DFT results

6-layer MoS2 with the layer registry AbA/BcB/CaC/BcB/CaC/BcB, stacking order: bottom → top, anions: uppercase; rev-vdW-DF2 (remark: not checked against measurements); spacing between the facing atomic planes of layers 1 and 2 (from the bottom) 3.016 Å; spacing between the facing atomic planes of layers 2 and 3 (from the bottom) 3.015 Å; spacing between the facing atomic planes of layers 3 and 4 (from the bottom) 3.016 Å; spacing between the facing atomic planes of layers 4 and 5 (from the bottom) 3.016 Å; spacing between the facing atomic planes of layers 5 and 6 (from the bottom) 3.016 Å
3-layer stack of α-In2Se3-type Ga2Se3 (fourfold side up) in AcBbA BaCcB CbAaC stacking, stacking order: bottom → top, anions: uppercase; r2SCAN+rVV10 (remark: rough, as the gap is nearly or fully closed); spacing between the facing atomic planes of layers 1 and 2 (from the bottom) 3.267 Å; spacing between the facing atomic planes of layers 2 and 3 (from the bottom) 3.268 Å
3-layer stack of α-In2Se3-type In2S3 (fourfold side down) in AbBcA BcCaB CaAbC stacking, stacking order: bottom → top, anions: uppercase; LDA (remark: not checked against measurements; rough, as the gap is nearly or fully closed); spacing between the facing atomic planes of layers 1 and 2 (from the bottom) 2.715 Å; spacing between the facing atomic planes of layers 2 and 3 (from the bottom) 2.710 Å
6-layer stack of BN in Ab Ca Ab Bc Ca Ab stacking, stacking order: bottom → top, anions: uppercase; LDA (remark: not checked against measurements); spacing between the facing atomic planes of layers 1 and 2 (from the bottom) 3.224 Å; spacing between the facing atomic planes of layers 2 and 3 (from the bottom) 3.229 Å; spacing between the facing atomic planes of layers 3 and 4 (from the bottom) 3.233 Å; spacing between the facing atomic planes of layers 4 and 5 (from the bottom) 3.233 Å; spacing between the facing atomic planes of layers 5 and 6 (from the bottom) 3.228 Å
AbA–BcB–CaC–BcB–CaC–AbA-stacked 6-layer WSe2 slab, stacking order: bottom → top, anions: uppercase; LDA (remark: not checked against measurements); spacing between the facing atomic planes of layers 1 and 2 (from the bottom) 3.076 Å; spacing between the facing atomic planes of layers 2 and 3 (from the bottom) 3.085 Å; spacing between the facing atomic planes of layers 3 and 4 (from the bottom) 3.089 Å; spacing between the facing atomic planes of layers 4 and 5 (from the bottom) 3.087 Å; spacing between the facing atomic planes of layers 5 and 6 (from the bottom) 3.077 Å